Simulation summary

We ran r²SCAN on Si diffusion along the Σ3(112)[1-10] symmetric tilt GB in fcc Cu (remark: this method missed its lab check) and found that its activation energy including any defect formation (along [1-10]) is 1.28 eV, its activation energy including any defect formation (along [11-1]) is 1.57 eV, its activation energy in the easiest direction minus the bulk's is -0.54 eV and its activation energy in the easiest direction minus the bulk's, plus the segregation energy is -0.69 eV.